Task: estimate the LDA result for a bilayer of boron phosphide on MoSSe (Se-Mo-S from the bottom) in AbA Ca stacking (sites lettered from the bottom, anions in capitals, strained to a common lattice) (remark: not checked against measurements).
Answer: valence-band maximum (VBM) vs. vacuum above the slab -5.356 eV and CBM energy referenced to the top-surface vacuum level -4.499 eV